1. Mg₃MoN₃ in Cmcm: DFT-PBEsol density of states within about 0.4 eV of the Fermi level 0.154 states/eV per atom
2. HfZr4N4 in I4/m, Ta substituting for Hf, 1 in 4: DFT-PBEsol substitution energy 0.76 eV